First-principles data

Ag2 Rb2 S4 U1 (C2/m) by r2SCAN+rVV10 → Ag–S nearest-neighbor distance 2.51 Å, U–S nearest-neighbor distance 2.72 Å, Rb–S nearest-neighbor distance 3.35 Å
Cl4 O1 Os1 (P21/c) by r2SCAN+rVV10 → cohesive energy including spin-orbit coupling 3.41 eV atom⁻¹
Co1 Pd2 (Immm) by r2SCAN meta-GGA → worst-axis resistivity scaling figure of merit ρ_0 × λ 11.6 ×10⁻¹⁶ Ω m², current spin polarization 25 %
Zr2TeSe2 (Immm) by r2SCAN+rVV10 → interband imaginary permittivity ε″ at 0.5 eV 18, interband imaginary permittivity ε″ at 0.75 eV 8.2, interband imaginary permittivity ε″ at 1 eV 5.8, interband imaginary permittivity ε″ at 1.25 eV 3.1, interband imaginary permittivity ε″ at 1.5 eV 3.2, interband imaginary permittivity ε″ at 2 eV 13
Mg1 Mn1 O6 Te1 (P-31c) by HSE06 hybrid DFT → calculated E_gap 3.99 eV
C10H18MnN4O10 (C2/m) by r2SCAN+U+rVV10 → c-axis hole effective mass 7.3 m_0
Cu5 Ga3 La2 (Ibam) by r2SCAN meta-GGA → average volume of lanthanum atoms by Bader partitioning 21.9 Å^3, average volume of copper atoms by Bader partitioning 16.5 Å^3, average volume of gallium atoms by Bader partitioning 18.0 Å^3
La2 O6 Pu1 (Immm) by r2SCAN+U → number of electrons in occupied 5d states per La atom 1.1, barycentre of the filled part of the La 5d band referenced to the valence band edge E_v -2.63 eV, number of electrons in occupied 4f states per La atom 0.2, barycentre of the filled part of the La 4f band referenced to the valence band edge E_v -1.44 eV, number of electrons in occupied 6d states per Pu atom 1.4, barycentre of the filled part of the Pu 6d band referenced to the valence band edge E_v -3.29 eV